First-principles data

Crystal	Symmetry	Case	Method	Result
ZnSr3Ge3Si2	P-62m	-	revTPSS	ΔEf -0.35 eV per atom
CuLiAuPSe4	I-4	+1.5% uniaxial strain along [001]	SCAN0	theoretical Eg^dir 2.427 eV; elastic strain energy 0.383 meV/atom; uniaxial normal stress (compression negative) 0.468 GPa